DFT results

crystal  case  method  remark  core-level Hf 4f7/2 binding energy (from the vacuum level of the adsorbate-free surface, calibrated to one measured line) [eV]
hydroxyl-covered monoclinic HfO2(-111) with OH densities of 2.3 nm⁻² (terminal) and 2.3 nm⁻² (bridging)  surface Hf atom (bonded to 6 O, and to O of the adsorbate; 1.8 Å below the adsorbate-free surface's top heavy atom) beside intact adsorbed H2O, at a coverage of 0.76/nm²  PBEsol ΔSCF on r2SCAN+rVV10 geometries  its lab check passed, but had no case like this; its calibration, in a metal, may not carry over; less sure for a transition metal in a compound  21.12